* wurtzite aluminum nitride (P63mc), Ag_{Al} defect, charge state +1, 3 unpaired electrons, free-carrier scattering neglected, defect concentration 1 × 10²⁰ cm⁻³, T = 300 K, RTA: PBEsol (partly with r²SCAN force constants) + T-matrix and Boltzmann transport (remark: the same calculation in r2SCAN missed its lab check on dopants that give free carriers; the defect's scattering is probably a little low; leaves out scattering by the defect's spin or reorientation; from a small supercell, whose images affect the defect strongly) vibrational frequency below which modes carry 50% of the phonon heat flux 5.8 THz, cutoff phonon mean free path for 50% accumulation of κ_lat 64 nm